DFT results

P_Ru at the Σ7 (321)[-111] STGB in CsCl-type RuAl (1.0 solutes per nm² of boundary) was studied in DFT (PBEsol) (remark: not checked against measurements), where its segregation energy at the most favourable site relative to the corresponding bulk RuAl site, negative if bound equals -1.31 eV.